Simulation summary

When Na on the Y site (NaY) in tetragonal YC2 (1 in 8) is calculated with HSE06, the electronic DOS in a window of about ±0.4 eV centered on the Fermi energy is 0.205 states/eV per atom. When a neutral Zr-on-Hf antisite (site 2 of 4) in Hf4ZrS6Se4 in P3m1 (45-atom cell) is calculated with LDA, the computed largest gap near E_F is 0.503 eV and the computed E_gap (HOMO-LUMO) is 0.503 eV. When neutral antisite Se on the Te sublattice (SeTe) in hexagonal Sc2TeSe in No. 187 (48-atom cell, from the pure elements) is calculated with r²SCAN+rVV10, the formation enthalpy is -0.90 eV. When Ge substituting for Ga (site 2 of 2) in In3Ga2AsSb4 in C2 (1 in 6) is calculated with r²SCAN (remark: doubtful), the energy of substitution is 1.11 eV.